Calculated properties

At the optB88-vdW level, Br incorporated on the S sublattice (BrS) (site 5 of 5) in S5 Se1 Te2 Zr4 (Pm, No. 6) (site fraction 1/15) shows an electronic density of states near the Fermi level (within about 0.4 eV) of 0.299 states/eV per atom.

According to OFR2, Al substituting for Si in FeSi2 (P4/mmm) (1 in 36) has an electronic density of states near the Fermi level (within about 0.4 eV) of 0.381 states/eV per atom.

At the MS-PBEl level, Mn incorporated on the Ti sublattice (MnTi) in Co2 Ni1 Si5 Ti1 (P3m1, No. 156) (site fraction 1/4) shows an electronic density of states near the Fermi level (within about 0.4 eV) of 0.359 states/eV per atom, an electron spin polarization in an energy window around EF of 0.49 %, a M_tot per cell of 1.683 Bohr magnetons and a maximum spin magnetic moment on a single atom of 2.471 Bohr magnetons.

According to r2SCAN+SOC, a neutral In-on-Ti antisite in TiPdIn (P63/mmc) (36-atom cell) has an electronic density of states near the Fermi level (within about 0.4 eV) of 0.680 states/eV per atom.

At the HSE06 level, molybdenum shows an electronic density of states near the Fermi level (within about 0.4 eV) of 0.476 states/eV per atom.

According to HSE06, In substituting for Sn (site 2 of 6) in Sn3Ge4 (P1) (1 in 12) has an electronic density of states near the Fermi level (within about 0.4 eV) of 0.104 states/eV per atom.

According to r2SCAN+SOC, Al4 Mg1 Pd3 Y2 (P-4m2, No. 115) has an electronic density of states near the Fermi level (within about 0.4 eV) of 0.545 states/eV per atom.

According to PBEsol, Fe incorporated on the Pt sublattice (FePt) in Co3 Mn1 Ni3 Pt1 (Pmm2, No. 25) (site fraction 1/4) has an electronic density of states near the Fermi level (within about 0.4 eV) of 1.307 states/eV per atom, an electron spin polarization in an energy window around EF of -19.99 %, a M_tot per cell of 40.76 Bohr magnetons and a maximum spin magnetic moment on a single atom of 2.795 Bohr magnetons.

According to r2SCAN+rVV10+SOC, Ga4 La1 Y3 (P4/mmm, No. 123) has an electronic density of states near the Fermi level (within about 0.4 eV) of 0.447 states/eV per atom.

At the PBEsol level, a neutral missing N atom (VN) (site 3 of 4) in Hf3 N8 Nb2 Zr3 (C2/m, No. 12) (supercell of 48 atoms) (remark: doubtful: it relaxed to a cell whose proportions differ from the given one's by over 8%) shows an electronic density of states near the Fermi level (within about 0.4 eV) of 0.339 states/eV per atom.

At the r2SCAN level, a neutral Ti vacancy (next to 8 Ti and 6 W) in TiW (Pmmn) (32-atom cell) shows an electronic density of states near the Fermi level (within about 0.4 eV) of 1.051 states/eV per atom.

According to GFN1-xTB (tight binding), a neutral missing Ge atom (VGe) (site 4 of 7) in Ge11 Sn1 (R3, No. 146) (supercell of 48 atoms) has an electronic density of states near the Fermi level (within about 0.4 eV) of 0.234 states/eV per atom.